First-principles data

| compound | symmetry | case | theory | remark | surface energy [J/m2] |
|---|---|---|---|---|---|
| L12 YPd3 | #221 | (111) slab, 9.4 Å thick film | MS1 | doubtful: it includes the strain energy of another functional's geometry | 1.46 |
| tetragonal Ag3Sn | #139 | (100) slab, 8.4 Å thick film | LDA | doubtful: it includes the strain energy of another functional's geometry | 1.04 |
| hexagonal Ru2CoCu | #187 | (11-20) slab, 6.5 Å thick film | HSEsol | doubtful: it includes the strain energy of another functional's geometry | 2.18 |
| orthorhombic Cs2Te3 | #71 | (100) slab, 6.6 Å thick film | LAK | doubtful: it includes the strain energy of another functional's geometry | 0.40 |
| trigonal Ag2Cr2TiSe6 | #162 | (10-10) slab, 10.8 Å thick film | MACE-MPA-0 (machine-learned potential) | - | 0.35 |
| hexagonal PdAg | #187 | (11-20) slab, 5.6 Å thick film | optB88-vdW | doubtful: it includes the strain energy of another functional's geometry | 1.48 |
| tetragonal Nb3Au2 | #139 | (110) slab, 7.2 Å thick film | HISS | doubtful: it includes the strain energy of another functional's geometry | 2.02 |
| tetragonal SrCoRuGe2 | #119 | (100) slab, 4.1 Å thick film | PET-OMat-S (machine-learned potential) | - | 1.25 |